Computed values

formula & space group & theory & result \\
\hline
orthorhombic CaCoO(AsO$_{4}$) & P2$_{1}$2$_{1}$2$_{1}$ & r2SCAN+U & largest sphere-integrated spin magnetisation 2.82 Bohr magnetons; mean spin-splitting energy over the uppermost 1 eV of the occupied bands 0.011 eV; average spin splitting in the lowest 1 eV of unoccupied states 0.002 eV; stabilization energy of the best altermagnetic state over the best competing magnetic state 4.8 meV per magnetic atom \\
cubic La$_{20}$Fe$_{8}$C$_{12}$Te$_{7}$ & Fm$\bar{3}$m & DFT-r2SCAN & largest sphere-integrated spin magnetisation 2.27 Bohr magnetons; stabilization energy of the best altermagnetic state over the best competing magnetic state -15 meV per magnetic atom \\
Al1 Co1 F5 & No. 71 & r2SCAN+U & largest sphere-integrated spin magnetisation 2.61 Bohr magnetons \\
triclinic Sc$_{4}$MnZn & P$\bar{1}$ & DFT-r2SCAN & largest sphere-integrated spin magnetisation 3.71 Bohr magnetons \\